Simulation summary

Calculations on a SrLaAsS(11-20) slab [R3m, No. 160] (8.6 Å thin film) with PBEsol yield a surface energy per unit area of 0.95 J/m2.
Calculations on a Ti₂MoNi(110) slab [P4/mmm, No. 123] (4.4 Å thin film) with LDA (remark: doubtful: it includes the strain energy of another functional's geometry) yield a surface energy per unit area of 2.33 J/m2.
With r2SCAN, we obtain for a Sr-for-Na substitution (site 3 of 3) in Na₅NpO₆ [C2/m, No. 12] (1 of 15 replaced) an energy of substitution of -2.76 eV.
Calculations on a neutral In interstitial in Zr2InS4 [P2/m] (28-atom cell, from the pure elements) with vdW-DF-cx (remark: doubtful: it includes the strain energy of another functional's geometry) yield an energy of formation of -0.24 eV.
With HSE06, we obtain for a slab cut parallel to the (11-20) plane of In₃Te₂ (about 9 Å thick, with gallium in place of the outermost indium) (remark: doubtful) a work function Φ of 4.35 eV.
Calculations on the (010) surface of Sc4S5Se [C2/m] (5.5 Å film) with N12-SX yield a calculated min. direct gap of 1.537 eV.
Calculations on a MgTi₅(11-20) slab [P-6m2, No. 187] (4.4 Å thin film) with r2SCAN+rVV10 yield a D(E) averaged from about 0.2 eV below to about 0.2 eV above EF of 1.395 states/eV per atom.
With MS2, we obtain for Ti6TeSe [Pm-3] (remark: doubtful: it includes the strain energy of another functional's geometry) an E_f of -0.38 eV per atom.
With MACE-MPA-0+D3(BJ) (machine-learned potential), we obtain for a neutral Ge vacancy (site 2 of 3) in SrGe2 [Pnma] (24-atom cell, Ge-rich) an energy of formation of 1.12 eV.
With r2SCAN+D3(BJ), we obtain for a neutral Al monovacancy (next to 3 P and 1 Sb) in Ga₄Al₂P₃Sb₃ [P3m1, No. 156] (supercell size: 36 atoms, reference: pure elements) (remark: doubtful: it includes the strain energy of another functional's geometry) an energy of formation of 3.52 eV.
Calculations on the (101) surface of TiHg [P4/mmm] (14.4 Å film) with HSE06 (remark: doubtful) yield a magnetization M of 0.68 μB/atom.
Calculations on a Fe-for-Zr substitution (12-fold site) in Zr₅Te₄ [I4/m, No. 87] (1 of 15 replaced) with r2SCAN+rVV10 yield a D(E) averaged from about 0.4 eV below to about 0.4 eV above EF of 0.550 states/eV per atom, a spin polarisation in the vicinity of the Fermi level of -2.03 %, a M_tot per cell of 2.059 μ_B and a maximum local spin moment of 2.800 μ_B.
Calculations on SrZnGe [P-6m2, No. 187] with PBEsol yield a D(E) averaged from about 0.4 eV below to about 0.4 eV above EF of 0.370 states/eV per atom, a modulus of rigidity (Hill average) of 36.26 GPa, an isotropic Young's modulus in the Voigt–Reuss–Hill (VRH) scheme of 87.97 GPa, an elastic constant C11 of 123.0 GPa, an elastic constant C12 of 36.56 GPa and an elastic constant C13 of 17.79 GPa.
Calculations on a neutral Ge vacancy in Zn2GeO4 [R-3] (42-atom cell) with r2SCAN yield a calculated widest band gap in the vicinity of the Fermi level of 1.053 eV and a calculated electronic gap between occupied and empty levels of 1.053 eV. Experimentally, undoped Zn2GeO4 (willemite, R-3) has a band gap of 4.6 eV.
With rev-vdW-DF2, we obtain for a W-for-Sc substitution in Sc₄Ir₇Ge₆ [Im-3m, No. 229] (1 of 8 replaced) a D(E) averaged from about 0.4 eV below to about 0.4 eV above EF of 0.447 states/eV per atom.
With BEEF-vdW, we obtain for a Sc₄RuZnGa₂(10-10) slab [R-3m, No. 166] (4.0 Å thin film) (remark: doubtful: it includes the strain energy of another functional's geometry) a surface energy per unit area of 1.48 J/m2.
With B3LYP, we obtain for a neutral Ca-on-In antisite in double perovskite Ca₂OsInO₆ (supercell size: 40 atoms) (remark: not the ground state; doubtful: the run may have ended in a false, metastable or unconverged electronic or spin state) a calculated widest band gap in the vicinity of the Fermi level of 1.088 eV, a calculated electronic gap between occupied and empty levels of 0.000 eV and a maximum local spin moment of 1.578 μ_B.
Calculations on a sheet of Si2Te2I [P-1] (4 layers) with HSE06+D3 yield a calculated band-gap energy of 2.08 eV.
With PET-MAD-S 1.6 (machine-learned potential), we obtain for a Zr₃Rh₂AuAl₃(10-10) slab [P-62m, No. 189] (6.3 Å thin film) a surface energy per unit area of 2.12 J/m2.
With mBEEF, we obtain for the (0001) surface of Ni2InGa2 [P-3m1] (9.7 Å film) (remark: doubtful: it includes the strain energy of another functional's geometry) a surface energy per unit area of 1.46 J/m2.
With HSE06, we obtain for a Tl-for-K substitution in Rb₂KRhF₆ [Fm-3m, No. 225] (1 of 4 replaced) an a-axis length of 9.034 Å, an average nearest-neighbor distance at the 6-coordinate dopant site of 2.552 Å and a volume change per atom of 2.112 %.
Calculations on a Sr-for-Mo substitution in D019 MoIr₃ (1 of 6 replaced) with LDA (remark: doubtful: it includes the strain energy of another functional's geometry) yield an energy of substitution of 3.02 eV.
With r2SCAN+SOC, we obtain for Au substituting for Ag in Pt3Ag [P-6m2] (1 in 9) (remark: doubtful: it includes the strain energy of another functional's geometry) an energy of substitution of 0.07 eV.
Calculations on a neutral Ge self-interstitial in HfNiGe₂ [P4/nmm, No. 129] (supercell size: 32 atoms) with r2SCAN yield a D(E) averaged from about 0.4 eV below to about 0.4 eV above EF of 0.546 states/eV per atom.